crystal & case & theory & remark & energy change on reactant adsorption (adsorbed minus separated) [eV] & ΔE from infinitely separated reactants to infinitely separated products [eV] & final-state energy with the by-product desorbed, referenced to the isolated reactants (best site found) [eV] & reaction energy ΔE$_{r}$ before product desorption, referenced to the separated reactants [eV] & desorption energy of the gas-phase product [eV] \\
\hline
(101) surface of α-cristobalite SiO$_{2}$ with 4.9 Q³ silanols per nm² & reaction O-BH2* + H2O → O-BH(OH)* + H2 (co-reactant's ligand exchange; following O-H* + BH3 → O-BH2* + H2; the grafted B is bonded to one O of the surface), 1.63 nm² cell & HSE06-D3(BJ)//r2SCAN+rVV10 & not checked against measurements & -0.93 & -1.31 & -1.46 & -1.38 & 0.07 \\